ωB97X-D3(BJ) run on gaseous MoH(NH2NH)(EtCp)2 finished: dipole moment = 2.59 D